First-principles data

r2SCAN+rVV10 predicts that Na(H2)(SH) (Pmc21) has an avg. Bader charge (Na) of 0.87 e, an avg. Bader charge (H) of -0.03 e and an avg. Bader charge (S) of -0.77 e.